Calculated properties

Formula  Space group  Method  Volume per atom [A^3/atom]
LaAu2ScO4  C2/m  SevenNet-l3i5 (machine-learned potential)  16.9